Computed values

| Crystal | Symmetry | System | Method | Remark | Result |
|---|---|---|---|---|---|
| orthorhombic Zr<sub>3</sub>Pt<sub>3</sub>ZnAl<sub>2</sub> | Amm2 | (0 1 0) surface plane, d<sub>slab</sub> = 18.3 Å | HSEsol+SOC | - | DOS near E<sub>F</sub> (about ±0.2 eV) 0.439 states/eV per atom |
| monoclinic Y<sub>5</sub>Ga<sub>3</sub> | C2/m | - | BEEF-vdW | - | DOS near E<sub>F</sub> (about ±0.4 eV) 1.003 states/eV per atom |
| 3R-AgGaO<sub>2</sub> | - | vanadium-on-Ag substitution, 1/7 substitution | r2SCAN meta-GGA | - | unit-cell parameter a 2.989 Å; unit-cell edge length c 18.66 Å; mean dopant–neighbour distance over the 2 closest atoms 1.882 Å; relative change in mean atomic volume 0.503 % |
| monoclinic In<sub>6</sub>P<sub>2</sub>AsSb<sub>3</sub> | Pm | neutral Sb<sub>In</sub> (site 6 of 6), 24-atom simulation cell, with respect to the elemental phases | r2SCAN meta-GGA | - | ΔE<sub>f</sub> 1.68 eV |
| tetragonal ordered Mo<sub>0.5</sub>W<sub>0.5</sub>IrRh<sub>3</sub>Ni<sub>3</sub> | I-42m | - | MACE-MPA-0 (machine-learned potential) | - | polycrystalline transverse sound velocity 2.939 km s⁻¹; θ<sub>D</sub> from elastic constants 413.2 K |
| orthorhombic BaPt<sub>2</sub>Al<sub>2</sub> | Cmme | Hg<sub>Al</sub> (4-fold site), 1/12 substitution | MACE-MPA-0 (machine-learned potential) | doubtful | energy of substitution 0.95 eV |
| rock-salt HfN | Fm-3m | Re substituting for Hf, 1 in 16 | optB86b-vdW | doubtful: it includes the strain energy of another functional's geometry | energy of substitution 4.87 eV |
| SrLaRu2Si2 | P4mm | neutral Ru vacancy, 24-atom cell, from the pure elements | DFT (PBEsol) | - | ΔE<sub>f</sub> 2.20 eV |
| hexagonal VCo<sub>6</sub>Ge<sub>6</sub> | P6/mmm | - | DFT-LDA | - | total magnetic moment per atom 0.04 μB per atom |
| Mo<sub>2</sub>O<sub>3</sub> | - | (10-11) surface slab, approximately 10 Å thick | r2SCAN meta-GGA | - | DOS near E<sub>F</sub> (about ±0.2 eV) 0.322 states/eV per atom |
| phi-Mn<sub>3</sub>Al<sub>10</sub> | - | - | AM05 | - | DOS near E<sub>F</sub> (about ±0.4 eV) 0.565 states/eV per atom; electron spin polarization in an energy window around E<sub>F</sub> 10.18 %; maximum spin magnetic moment on a single atom 0.839 μ_B |
| tetragonal Ti<sub>3</sub>Al | I4/mmm | neutral B<sub>i</sub>, supercell size: 36 atoms | HISS | - | DOS near E<sub>F</sub> (about ±0.4 eV) 0.585 states/eV per atom |